Computed values

CdLa2O2 (I4/mmm) by r²SCAN => ΔEf -2.6 eV/atom
MgCa4Te5 (Immm), +1% biaxial strain in the (001) plane by PET-OMat-S (machine-learned potential) => elastic strain energy 1.457 meV/atom, average in-plane stress (tensile positive) 0.733 GPa
Ga6ZnAg (P4/mmm), on the lattice of MgZnGa6 by PET-OMat-S (machine-learned potential) => lowest optical phonon frequency at Γ (imaginary shown as negative) 26.99 cm^-1
TiPtS2Se2 (P3m1) by rVV10 => ΔEf -0.8 eV/atom